First-principles data

* pristine monoclinic HfO$_{2}$($\bar{1}$11), surface O atom (bonded to 2 Hf, and to Zn of the adsorbate; level with the adsorbate-free surface's top heavy atom) beside intact adsorbed ZnEt2, coverage = 0.76/nm2: r²SCAN ΔSCF on r²SCAN+rVV10 geometries (remark: its lab check passed, but had no case like this) core-level O 1s binding energy (from the vacuum level of the adsorbate-free surface, calibrated to one measured line) 534.61 eV, core-level O 1s binding-energy shift (relative to the substrate's own line) -0.87 eV, initial-state part of the O 1s shift (relative to the substrate's own line) -0.93 eV, final-state (screening) part of the O 1s shift (relative to the substrate's own line) 0.06 eV
* amorphous SiO2 with 4.1 OH per nm², reaction O-H* + Hf(OiPr)4 → O-Hf(OiPr)3* + iPrOH (Hf(OiPr)4 = tetraisopropoxohafnium) at a full inhibitor layer of (dimethylamino)trimethylsilane (bound by SiMe3(NMe2) + H* → SiC3H9* + C2H7N; 2.8 per nm²), less one molecule per cell,, 1.45 nm² cell: ωB97M-V//r²SCAN+rVV10 (remark: not checked against measurements; crowded by its periodic images; from a constrained structure, not a true saddle; one patch of a glass that a learned potential made; the slab has a lower form) activation barrier (from the adsorbed state) 0.15 eV
* low-density a-InGaZnO$_{4}$ model with ρ = 4.75 g·cm⁻³, O atom (bonded to 2 Ga and 1 Zn; 3.61 Å from the defect) at an O vacancy holding one H (charge +1; as H on metal; the missing O was bonded to 2 In and 1 Ga; nearest metals Ga at 1.9 Å, In at 2.4 Å, In at 2.9 Å, Zn at 3.3 Å and Zn at 4.0 Å): r2SCAN (remark: such values missed their lab check; a learned potential made the glass) quadrupole coupling C_Q of ¹⁷O 5.44 MHz, field-gradient asymmetry η 0.64
* the reaction cyclo[CH2CH2CH2CH2CHCH]* → cyclo[CH2CH2CH2CHCHCH]* + H* on Ru(10-11): rev-vdW-DF2 (remark: not checked against measurements) reaction energy (each species adsorbed separately) -0.55 eV